Computed values

r²SCAN+rVV10 predicts that the reaction Hf(OtBu)4 → Hf(OtBu)3* + OtBu* (Hf(OtBu)4 = tetrakis(tert-butoxo)hafnium) at a full inhibitor layer of acetylacetone (enol) (bound by Hacac → C5H7O2* + ½ H2; 2.7 per nm²) on clean (110) facet of W (1.48 nm² cell) (remark: not checked against measurements; from a constrained structure, not a true saddle; the inhibitors move aside, over an unknown barrier) has a transition-state energy (relative to the separated reactants) of 4.04 eV, an activation barrier (from the adsorbed state) of 4.92 eV and a shift of the transition-state energy by the inhibitor (inhibited less uninhibited surface, each at its best site) of 6.95 eV.
RPBE + defect scattering theory gives Si on Ti's site in TiSi2 (Fddd) (with a the shortest axis and c the longest) (remark: not checked against measurements) a residual resistivity in the dilute limit (averaged over directions) of 23.0 μΩ cm per at.%.
RPBE//rev-vdW-DF2 gives the reaction TiCpCl3* + H* → TiCl3* + CpH* on Si-terminated TiSi(210) (axes b < c < a) (remark: the saddle is only one stage's, and another may be higher; a lower path, on which other bonds change too, may exist; a much lower path may exist; DFT didn't follow the whole path) an activation barrier from the separately adsorbed reactants of 1.54 eV.
ωB97M-V/SMD//B3LYP-D4 predicts that the cleavage of the Hf–O bond by H<sub>2</sub>O<sub>2</sub> (O–O bond retained) in water for the Hf(OH)<sub>2</sub>F-OHf(OH)<sub>3</sub> cluster model of HfO<sub>2</sub> (3 further explicit waters, etchant at 1 mol/L, an alternative to the lowest path found, a path on which the metal first binds the new group) (remark: this method missed its lab check; rough, as a constrained structure stands in for a saddle; the metal has fewer neighbors than in many solids, so may react far more easily than its film; the metal may hold too few waters; ωB97M-V's barriers on metals are below measured ones; forms with a further bridge, which can be much lower, were left out) has a Gibbs energy barrier at 25 °C (largest rise from the reactants or any minimum reached first) of 60.4 kJ/mol.
B2GP-PLYP-D3(BJ)//ωB97X-D3(BJ) predicts that the gas-phase dissociation Sn(OMe)4 → Sn(OMe)3 + OCH3 (remark: not checked against measurements) has a bond dissociation energy at 0 K of 3.11 eV.
r2SCAN predicts that wurtzite Al0.75Sc0.25N with Zr on 18.8% of the cation sites and compensating vacancies on 6.25% of the cation sites (stress-free, one quasi-random Al24Sc12Zr9N48 cell, single domain) (remark: not checked against measurements) has a piezoelectric constant e33 of 3.82 C/m², a piezoelectric constant e31 of -0.73 C/m², a piezoelectric constant e15 of -0.07 C/m² and a piezoelectric constant e31,f of a clamped film of -3.98 C/m².
scalar-relativistic MP2 gives the oxygen–krypton neutral-atom pair in isolation (lowest electronic state found, head-on collision, by centre-of-mass energy) (remark: not checked against measurements) a distance of closest approach (at 1000 eV) of 0.4199 Å and a distance of closest approach (at 3000 eV) of 0.2717 Å.
r²SCAN-D4//ωB97X-D3(BJ) predicts that the dissociative attachment of a free electron to CH<sub>2</sub>Cl<sub>2</sub> (gas phase, products CH<sub>2</sub>Cl⁻ and Cl) (remark: not checked against measurements) has a thermochemical threshold energy at 0 K of 2.73 eV.